Simulation summary

At the r2SCAN+rVV10 level, (cyclopentadienyl)tris(dimethylamido)hafnium adsorbed on a full inhibitor layer of CF3COOH (bound by CF3COOH → C2O2F3* + ½ H2; 6.3 per nm²), less one molecule per cell, on Ru (0001), bare (1.57 nm² cell) (remark: the adsorbed precursor is ionized, so this holds only at about one per cell) shows a smallest separation between an H atom of the molecule and an F atom of an inhibitor of 2.39 angstrom, a h(Hf) of the precursor above the uppermost heavy atom of the unperturbed layer of 3.5 angstrom and a Bader net charge of the adsorbate of 0.41 e.